At the r²SCAN+rVV10 level, LuHfN2Cl (P3m1) shows a cell volume per atom of 16 Å³/atom.